Calculated properties

[r2SCAN+rVV10] α-cristobalite SiO2(101) with 4.9 single silanols per nm², reaction O-Zr(NEtMe)3* + H2O → O-Zr(NEtMe)2(OH)* + HNEtMe (co-reactant's ligand exchange; following O-H* + Zr(NEtMe)4 → O-Zr(NEtMe)3* + HNEtMe; the grafted Zr is bonded to one O and one OH of the surface), 1.63 nm² cell: length of the new Zr-O bond in the product = 2.03 Å, length of the new H-O bond in the product = 1.00 Å